Calculated properties

wurtzite GaN (space group P63mc), N-site vacancy, global-minimum configuration found for each charge state; HSE06 hybrid DFT (remark: not checked against measurements); relaxation volume (charge +1, Fermi level at the valence band top): -0.8 Å³; relaxation volume (charge +1, Fermi level at the conduction band bottom): 5.3 Å³; slope of the formation energy with tensile biaxial strain in the (001) plane (charge +1, Fermi level at the valence band top): -4 meV/%; slope of the formation energy with tensile strain under uniaxial stress along [100] (charge +1, Fermi level at the valence band top): -1 meV/%
amorphous InGaZnO4 (cooled at 3 K/ps), O atom (bonded to 1 Ga and 3 Zn at 1.88 to 2.13 Å), defect-free, quenched sample 1; LAK on r²SCAN geometries (remark: such values missed their lab check; a learned potential made the glass); quadrupole coupling C_Q of ¹⁷O: 2.33 MHz
bixbyite In2O3 (space group Ia-3), Al on the In site, global-minimum configuration found for each charge state; r2SCAN meta-GGA (remark: not checked against measurements); lowest principal value of the elastic dipole (positive if it expands the crystal) (charge 0): -13.2 eV; middle principal value of the elastic dipole (positive if it expands the crystal) (charge 0): -13.2 eV; highest principal value of the elastic dipole (positive if it expands the crystal) (charge 0): -11.4 eV
Zn(C2H5)2Cl adsorbed on Ru(0001); rev-vdW-DF2 (remark: this method missed its lab check); formation energy (against Zn(s), CH4(g), HCl(g) and H2(g)): 0.77 eV